1. Ag2 Cd1 Ge1 S1 Te3 (P1, No. 1): HSE06 average volume per atom 29.9 Å³/atom
2. As2 Be1 Ge1 Na2 (P3m1, No. 156), neutral Ge-on-As antisite (next to 3 Ge), 54-atom cell, from the pure elements: r2SCAN+rVV10 (remark: doubtful: it includes the strain energy of another functional's geometry) energy of formation 1.35 eV
3. Al2 Ge1 O5(001) surface (Cmcm, No. 63), 14.2 Å film: WC (remark: doubtful: it includes the strain energy of another functional's geometry) surface energy γ 1.77 J/m^2
4. TaRh3 (R-3m): SOGGA electronic density of states near the Fermi level (within about 0.4 eV) 0.589 states/eV per atom
5. Ga1 Mg4 Zn1(110) surface (P4/mmm, No. 123), 6.9 Å film: r2SCAN average distance from each atom to its closest neighbor 2.822 Å, vertical distance between the film's topmost and bottommost nuclei 5.082 Å, closest atom–atom distance 2.791 Å
6. Au1 Pd2 Zn1(110) surface (Fm3̄m, No. 225), 4.4 Å film: HSE06 (remark: doubtful: it includes the strain energy of another functional's geometry) surface energy γ 1.13 J/m^2
7. Mg1 S3 Sr2 (P3̄m1, No. 164), neutral S vacancy (next to 3 Mg and 3 Sr), 24-atom cell, from the pure elements: HSE06 (remark: doubtful: it includes the strain energy of another functional's geometry) energy of formation 4.73 eV
8. Mo1 Ta4, (100) film, about 11 Å thick ({210} on the underlying cubic axes), with Ni for the outermost Ta: WC electronic density of states near the Fermi level (within about 0.2 eV) 1.035 states/eV per atom
9. Cu3 Nb2 O8 (P1̄, No. 2), Ge substitutional on Nb, 1 in 4: PBEsol (remark: not the ground state) a 5.151 Å, cell parameter along the b axis 5.367 Å, lattice parameter c 5.964 Å, average distance from the impurity site to the 6 nearest atoms 1.959 Å, relative change in volume per atom -2.180 %
10. In5 Sr1 Y4(110) surface (P4/mmm, No. 123), 10.6 Å film: HSE06 theoretical band gap 0.00 eV
11. VO2 (I4/m), (100) surface, 15.0 Å film: LDA magnetic moment per atom 0.33 Bohr magnetons per atom
12. TiPtSTe3 (P3m1), N substituting for S, 1 in 4: r2SCAN+D3(BJ) ΔE_sub 1.00 eV
13. IrO2 (P42/mnm), C substituting for O, 3.12% C: r2SCAN electronic density of states near the Fermi level (within about 0.4 eV) 0.461 states/eV per atom
14. rock-salt NdP, Sc substitutional on Nd, 1 in 16: PBEsol (remark: doubtful) ΔE_sub 0.12 eV
15. Sc4IrCoNi2 (R-3m), (11-20) surface, 8.9 Å film: BLYP (remark: doubtful: it includes the strain energy of another functional's geometry) surface energy γ 1.23 J/m^2
16. Hf2 N4 Nb1 V1(010) surface (Cm, No. 8), 7.8 Å film: HSE06 (remark: doubtful: it includes the strain energy of another functional's geometry) surface energy γ 2.70 J/m^2
17. In2 N3 Sc1 (P3̄m1, No. 164), Hf substitutional on Sc, 1 in 4: r2SCAN+D3(BJ) ΔE_sub 1.33 eV
18. Ni7 Rh3(100) surface (C2/m, No. 12), 12.7 Å film: PBEsol electronic density of states near the Fermi level (within about 0.2 eV) 1.745 states/eV per atom, spin polarization near the Fermi level -40.45 %, largest local spin magnetic moment μ_spin 0.869 μB
19. Au1 Ta5(100) surface (Cmmm, No. 65), 6.9 Å film: HSE06 theoretical band gap 0.00 eV
20. rock-salt NaBr (Fm-3m): GW (G0W0@PBE) theoretical band gap 6.74 eV; vs measured: band gap = 7.7 eV (single crystal)
21. V2Co2RhPt (Pm): r2SCAN mass density 11.49 g cm⁻³, average distance from each atom to its closest neighbor 2.556 Å, mean Rh–neighbor distance (12 nearest neighbors) 2.623 Å, mean Co–neighbor distance (12 nearest neighbors) 2.594 Å
22. Ba3ZrTa2O9 (P4/mmm), Cl substituting for O (site 2 of 4), 1 in 18: SevenNet-l3i5 (machine-learned potential) ΔE_sub 4.42 eV
23. Ba2ScSbO6 (Fm-3m), Ge substituting for Sb, 1 in 4: WC (remark: doubtful) M_tot per cell 0.255 μB, largest local spin magnetic moment μ_spin 0.022 μB
24. Ce1 Sb1 Te1, (001) film, about 9 Å thick, with S for the outermost Te: optPBE-vdW work function Φ 4.43 eV
25. Al1 Ga1 In2 S3 Se1, sheet: r2SCAN enthalpy of mixing from the two-dimensional end members In₂Ga₂S₃Se and In₂Al₂S₃Se of the same structure type 0.807 meV per atom
26. Br3 Cs2 F2 I1 (I4mm, No. 107): LDA effective mass of electrons 0.40 m₀
27. Zn7S6Se (Imm2), neutral Se-on-S antisite (site 2 of 3), 28-atom cell, from the pure elements: PET-MAD-S 1.6 (machine-learned potential) energy of formation 0.36 eV
28. Ni1 Ta1 V2 (Ama2, No. 40): PBEsol theoretical band gap 0.00 eV
29. Cl6 Mg2 Mn1 (C2/m, No. 12): PBEsol+DMFT largest long-lived d-shell local moment in the paramagnetic state 4.867 μB, largest instantaneous d-electron local moment 4.880 μB
30. IrCoGa2 (P4/mmm), (110) surface, 8.3 Å film: PBEsol+DMFT largest long-lived d-shell local moment in the paramagnetic state 0.459 μB, largest instantaneous d-electron local moment 1.477 μB, quasiparticle mass enhancement 1.545
31. Ga3NP2 (Imm2), (010) surface, 5.5 Å film: GW (G0W0@r2SCAN) theoretical band gap 2.09 eV
32. Al3 As3 In4 P4 (Cm, No. 8), S substitutional on P (site 3 of 4), 1 in 12: r2SCAN+rVV10 theoretical max. energy gap near EF 0.943 eV, theoretical occupied-unoccupied gap 0.000 eV